Computed values

According to DFT-r2SCAN, a neutral indium antisite on the sodium site (site 1 of 2) in rhombohedral BiInNa2I6 (#146) (40-atom supercell, referenced to the pure elements) has a formation enthalpy of 2.10 eV.

At the DFT-HSE06 level, a neutral tungsten monovacancy in monoclinic Ni2Pt2W (#12) (30-atom supercell, referenced to the pure elements) (remark: doubtful: it includes the strain energy of another functional's geometry) shows a formation enthalpy of 3.60 eV.

At the DFT-PBEsol level, a neutral Br vacancy (next to 1 I) in KIBr6 (P-1) (24-atom cell, from the pure elements) shows a formation enthalpy of 1.07 eV.

At the PET-OMat-S (machine-learned potential) level, a neutral hydrogen interstitial in trigonal GeSi3C3Sn (#156) (48-atom supercell, referenced to the pure elements) (remark: doubtful: the cells may differ in a second way, such as a distortion that only some of them made, so their differences needn't come from the stated change) shows a formation enthalpy of -0.78 eV.

At the DFT-PBEsol level, a neutral native lanthanum interstitial in tetragonal Au6LaSi2 (#123) (36-atom supercell, referenced to the pure elements) (remark: doubtful: the cell, or its vacuum, may be too small for this result) shows a formation enthalpy of 2.34 eV.

According to DFT-HSE06, a neutral oxygen interstitial in cubic Sn2Pd (#225) (24-site supercell, μ_Pd at the Pd-rich limit) (remark: doubtful: it includes the strain energy of another functional's geometry) has a formation enthalpy of -0.01 eV.

At the WC level, a neutral O interstitial in Ga8P3As5 (R3m) (48-atom cell, from the pure elements) (remark: doubtful: it includes the strain energy of another functional's geometry) shows a formation enthalpy of -1.35 eV.

At the PET-OMAD-S (machine-learned potential) level, a neutral molybdenum monovacancy (site 4 of 4) in cubic Mo15Nb (#221) (32-site supercell, μ_Nb at the Nb-rich limit) shows a formation enthalpy of 3.00 eV.

At the DFT-PBEsol level, a neutral platinum monovacancy (6-fold site) in CaCu5-type Pt5Sr (36-site supercell, μ_Sr at the Sr-rich limit) shows a formation enthalpy of 0.56 eV.

At the rVV10 level, a neutral sulfur monovacancy (site 1 of 8) in monoclinic NbZrHf2S8 (#6) (24-atom supercell, referenced to the pure elements) shows a formation enthalpy of 3.25 eV.

According to DFT-PBEsol, a neutral Sn-on-Si antisite (site 2 of 2) in SnSi2Ge3 (P21) (24-atom cell, from the pure elements) has a formation enthalpy of 0.21 eV.

According to SevenNet-0 (machine-learned potential), a neutral selenium monovacancy (site 1 of 3) in monoclinic Sn2Hf2S5Se3 (#6) (24-atom supercell, referenced to the pure elements) (remark: doubtful: it includes the strain energy of another functional's geometry) has a formation enthalpy of 0.90 eV.